Simulation summary

r²SCAN gives PtCuO3 (R-3) a density ρ of 9.531 g/cm^3, a mean nearest-neighbour distance of 1.983 angstrom, a lattice parameter along the a axis of 5.215 angstrom, a c-axis length of 13.61 angstrom and a ⟨d_NN⟩ (Cu site, 6-fold coordination) of 2.137 angstrom.

optB86b-vdW gives ZnFr4As2 (R-3m) a volume per atom of 46.2 Å^3/atom.